{"formula": "AlB2P2Sb", "sg": "P3m1", "xc": "PET-MAD-S 1.6 (machine-learned potential)", "remark": "without LO-TO splitting", "highest zone-center phonon [cm-1]": 721}
{"formula": "In4GeSb2Te", "sg": "I-42m", "xc": "WC", "remark": "doubtful: it includes the strain energy of another functional's geometry", "formation energy [eV/atom]": -0.09}
{"formula": "Y2PdSi", "sg": "Amm2", "xc": "rev-vdW-DF2", "formation energy [eV/atom]": -0.88}
{"formula": "PbLa2TiO6 (lead lanthanum titanium oxide)", "sg": "R-3", "xc": "GW (G0W0 from PBE)", "calculated band gap [eV]": 3.06}
{"formula": "MgCuF4 (magnesium copper fluoride)", "sg": "P2_1/c", "case": "constrained to the MgAgF4 lattice", "xc": "hybrid DFT (HSE06)", "largest spin moment on one atom [μB]": 0.845}
{"formula": "CdZn2In2O6 (cadmium zinc indium oxide)", "sg": "R3m", "xc": "Hartree-Fock", "remark": "without LO-TO splitting", "highest zone-center phonon [cm-1]": 695}
{"formula": "Tl2HfBr2I4", "sg": "C2/m", "xc": "PET-OMat-S (machine-learned potential)", "volume [Å³/atom]": 42.0}
{"formula": "Ag4OSe", "sg": "P4mm", "xc": "HSEsol", "calculated smallest direct gap [eV]": 2.386}